Compound	Space group	Case	Theory	Remark	Result
monoclinic Th2SeS3	P2_1/m	species: S Th2S3, start: crystal	rev-vdW-DF2	-	first-step mass loss due to S release 1.5 %; weight fraction released as Th2S3 in the first step 26.3 %
tetragonal ScRh2Al3 intermetallic	P4/mmm	-	r²SCAN	-	ρ 6.08 g/cm3; decomposition energy ΔEd (compound minus competing phases) 99 meV atom⁻¹; E_coh per atom 5.18 eV atom⁻¹; DOS at EF 0.48 per eV per atom
tetragonal Ta2ReRuSb2 (tantalum rhenium ruthenium antimonide)	I-42d	-	PBE	-	V/N 20.2 Å³ per atom
rhombohedral SrCoGe2O6	R3	-	r²SCAN+U	the magnetic order is undecided	maximum local moment m_max 2.55 μ_B; μ0M 0.27 T; energy of the lowest non-ferromagnetic order relative to the ferromagnetic state 0.0 meV per magnetic atom
Ba2Cd3Al	Pmc21	-	r²SCAN+rVV10	-	V/N 30.2 Å³ per atom
orthorhombic Gd2Yb5O8 (gadolinium ytterbium oxide)	Cmmm	-	r²SCAN	-	ρ 9.81 g/cm3; decomposition energy ΔEd (compound minus competing phases) 97 meV atom⁻¹; E_coh per atom 5.99 eV atom⁻¹; DOS at EF 0.25 per eV per atom
triclinic Pd2Se3Cl	P-1	-	r²SCAN+rVV10	-	ΔHf -0.41 eV atom⁻¹
tetragonal Be2ZrF8 (beryllium zirconium fluoride)	I4/m	-	r²SCAN0	-	ΔHf -3.79 eV atom⁻¹
orthorhombic HfZrPt2 intermetallic	Amm2	-	r²SCAN	-	ρ 14.50 g/cm3; decomposition energy ΔEd (compound minus competing phases) 1 meV atom⁻¹; E_coh per atom 7.07 eV atom⁻¹; DOS at EF 0.38 per eV per atom
tetragonal Fe5B2P	I4/mcm	-	PBE	-	ρ 7.21 g/cm3; decomposition energy ΔEd (compound minus competing phases) -1 meV atom⁻¹; E_coh per atom 5.46 eV atom⁻¹; DOS at EF 0.88 per eV per atom
titanite-type MnSi2O5	-	-	r²SCAN+U	-	ρ 4.08 g/cm3; decomposition energy ΔEd (compound minus competing phases) 73 meV atom⁻¹
rhombohedral YI9 (yttrium iodide)	R-3c	-	r²SCAN+rVV10	-	ΔHf -0.55 eV atom⁻¹